DFT results

When interstitial scandium (Sc_i) diffusion in orthorhombic Sc3Co2Si3 in Cmcm, orthorhombic (path: the easiest) is calculated with r²SCAN on a learned potential's paths, the migration barrier is 0.20 eV.
When the sulfur–vacancy pair moving on the silicon sublattice in 4H-silicon carbide (charge state -2) is calculated with HSE (remark: this method missed its lab check), the migration barrier (within the (0 0 1) plane) is 4.64 eV.
When interstitial indium (In_i) diffusion in CuAu-type In0.5Ga0.5P (ion charge: 3, path: the easiest) is calculated with HSE06 on a learned potential's paths, the migration barrier is 0.75 eV.
When the aluminum–vacancy pair moving on the cadmium sublattice in zinc-blende cadmium telluride in F-43m, cubic (charge state -1) is calculated with HSE, the migration barrier (in all three dimensions) is 1.77 eV and the top of the highest hop in which the guest moves is 1.77 eV.